First-principles data

TiVO4 [Pca21], Fe_V, 1/8 substitution | HSE06 (remark: doubtful: the cells may differ in a second way, such as a distortion that only some of them made, so their differences needn't come from the stated change) | a: 5.101 Å | lattice constant b: 5.400 Å | cell parameter along the c axis: 9.119 Å | per-atom volume change ΔV/V0: 0.676 %
CdHgSSe [Cm], As_S (site 1 of 4), 1/8 substitution | MACE-MPA-0+D3(BJ) (machine-learned potential) | ΔE_sub: 1.3 eV
SrAu3Sn2(001) surface [C2/m], film 13.2 angstroms in thickness | HSE06 | theoretical bandgap: 0.0 eV
Cd2HgSe2Te [Cm] | Stillinger-Weber (force field) | K0: 49 GPa
CoSn2 [I4/mcm], As_Co, 1/8 substitution | LDA (remark: doubtful: it includes the strain energy of another functional's geometry) | ΔE_sub: 2.0 eV
FeCo2Ge2 [Pmma], Au_Co (11-fold site), 1/12 substitution | MACE-MPA-0 (machine-learned potential) | ΔE_sub: 1.6 eV
Y5Ru4Ni(110) surface [P4/mmm], film 7.1 angstroms in thickness | SevenNet-l3i5 (machine-learned potential) | surface formation energy: 1.1 J/m²
PtNi8(100) surface [I4/mmm], film 7.5 angstroms in thickness | PBEsol | magnetic moment per atom: 0.7 Bohr magnetons per atom
MgCd4S2Se3 [Cm], Li_Cd (site 2 of 4), 1/12 substitution | PET-OMAD-S (machine-learned potential) | ΔE_sub: -0.3 eV
Sc6Au5Ag, (010) film, about 7 Å thick ({110} on the underlying cubic axes), with Cu for the outermost Au | r²SCAN (remark: doubtful) | average DOS within approximately ±0.2 eV of the Fermi level: 0.942 states/eV per atom
double perovskite Ba2EuSbO6, Cs_Ba, 1/8 substitution | PBEsol | ΔE_sub: 3.7 eV
NdCuGa3 [I4mm] | SOGGA | magnetic moment per atom: 0.7 Bohr magnetons per atom
BaPt2As2(100) surface [I4/mmm], film 6.7 angstroms in thickness | r2SCAN+SOC (remark: doubtful) | average DOS within approximately ±0.2 eV of the Fermi level: 0.490 states/eV per atom
Co5Cu2 [P3m1], Pt_Co (site 10 of 10), dopant: Pt, 10% | PBEsol | average DOS within approximately ±0.4 eV of the Fermi level: 0.799 states/eV per atom | spin polarization near the Fermi level: -45.84 % | total spin moment ms of the cell: 14.23 Bohr magnetons | maximum site-projected spin moment: 1.667 Bohr magnetons
NbWAl6(010) surface [C2/m], film 9.7 angstroms in thickness | AM05 | average DOS within approximately ±0.2 eV of the Fermi level: 0.319 states/eV per atom
MgAg3ZnGa [P21/m], Ga_Zn^{0}, pure-element reservoirs, 36-atom supercell | r²SCAN | formation enthalpy: 0.1 eV